Simulation summary

crystal	case	theory	remark	result
interstitial O in amorphous InGaZnO4	at a site where it rests at charge 0 as a peroxide ion, with O bonded to Ga at 1.88 Å, Zn at 2.07 Å, and O bonded to Zn at 2.00 Å, Zn at 2.22 Å, Fermi level at the conduction band minimum, against ½O2	HSE06 (relaxed in HSE06)	a learned potential made the glass; not checked against measurements, and a related check on crystals missed; one site in one model; includes a lasting rearrangement of the glass	defect formation energy, q = -2 -1.04 eV
CCH2CH2CCCH2CHC adsorbate on Ru(0001)	-	r2SCAN+rVV10//rev-vdW-DF2	the same calculation in rev-vdW-DF2 missed its lab check	E_f (vs. CH4(g), H2(g)) 6.91 eV
OSiO adsorbed on Mo(321)	-	rev-vdW-DF2	this method missed its lab check	formation energy relative to H2O(g), SiH4(g) and H2(g) -4.15 eV